DFT results

We ran MACE-MPA-0 (machine-learned potential) on Ti6AlSnC2 (Fm-3m) and found that its shear modulus (VRH average) is 78.73 GPa, its Young's modulus (Voigt–Reuss–Hill average) is 200.4 GPa, its frequency of the highest optical mode at Γ in the computed cell is 569.9 cm-1, its enthalpy of mixing ΔH_mix from the Pm-3m end members Ti3AlC and Ti3SnC is -5.030 meV per atom, its ν_VRH is 0.273 and its longitudinal acoustic velocity (polycrystalline average) is 6.980 km s⁻¹.
When Sc3In2Al (P4/mmm) is calculated with r2SCAN meta-GGA, the lattice parameter along the a axis is 3.182 angstrom and the cell length c is 12.62 angstrom.
We ran rev-vdW-DF2 on W(Ti) in ε-dititanium nitride (P42/mnm) (1 of 16 replaced) and found that its N(E) within ~0.4 eV of E_F is 0.513 states/eV per atom.
We ran DFT-LDA on YZr3C2S2 (P3m1) and found that its N(E) within ~0.4 eV of E_F is 0.307 states/eV per atom.
We ran optB88-vdW on Ca2PtAu (P4/mmm) (remark: doubtful: it includes the strain energy of another functional's geometry) and found that its ΔH_f is -0.96 eV/atom.
When Ir4RhCu2 (Immm) is calculated with GGA-PBEsol, the computed E_g is 0.00 eV.
When S(Br) (5-fold site) in Rb2HfClBr5 (I4mm) (1 of 20 replaced) is calculated with GGA-PBEsol, the net μ_spin per cell is 1 μB and the maximum spin magnetic moment on a single atom is 0.496 μB.
We ran GGA-PBEsol on InGa2Al2N5 (110) (I4mm) (4.3 Å thick film) and found that its γ_surf is 1.00 J/m^2.